r2SCAN gives KSmHP₃O₁₀ [P1̄, No. 2] a highest polar longitudinal frequency of 2867 cm-1. HSE06+SOC gives hole-type charge carriers in ZnSiAsP [I2₁2₁2₁, No. 24] a highest power factor over relaxation time (300 K) of 12 ×10¹⁰ W/(m K² s), a highest power factor over relaxation time (600 K) of 41 ×10¹⁰ W/(m K² s) and a highest power factor over relaxation time (900 K) of 77 ×10¹⁰ W/(m K² s). r2SCAN gives Ti₂MnRh [P4/mmm, No. 123] a phonon energy below which half of the resistivity at 77 K lies of 21 meV. HSE06 predicts that Al 2p3/2 core-level photoemission in In₇AlAs₈ [F4̄3m, No. 216] has a binding energy from the valence band top of 73.13 eV. r2SCAN predicts that YCuSnS₃ [P2₁/m, No. 11] has a band edge's slope at 300 K (conduction edge at a fixed lattice) of -0.26 meV/K, a band edge's zero point shift (conduction edge at a fixed lattice) of -57 meV and a band edge's shift at 300 K (conduction edge at a fixed lattice) of -112 meV. r2SCAN predicts that BaGeO3 [P212121] has a band edge's slope at 300 K (valence edge at a fixed lattice) of 0.91 meV/K, a band edge's zero point shift (valence edge at a fixed lattice) of 363 meV and a band edge's shift at 300 K (valence edge at a fixed lattice) of 546 meV. HSE06+SOC gives SrAg₂SiSe₂S₂ [C2, No. 5] a undoped carriers of each sign (900 K) of 4.4e+15 per cm³. HSE06+SOC predicts that holes in Sc4Zr3O12 [P1] (remark: The holes are so heavy that they may hop rather than move in bands, which the calculation assumes) has a highest power factor over relaxation time (300 K) of 8.7 ×10¹⁰ W/(m K² s), a highest power factor over relaxation time (600 K) of 11 ×10¹⁰ W/(m K² s) and a highest power factor over relaxation time (900 K) of 11 ×10¹⁰ W/(m K² s).